## LaSi2TaO8 (I-4), neutral Si interstitial, 24-atom supercell
HSE results
remark: doubtful
computed widest gap near the Fermi level: 2.051 eV

## Sc-Sn compound Sc5Sn3 (P63/mcm), neutral Sc vacancy (15-fold site), 32-atom simulation cell, Sn-rich chemical potentials
HSE results
remark: doubtful: it includes the strain energy of another functional's geometry
defect formation energy: 1.81 eV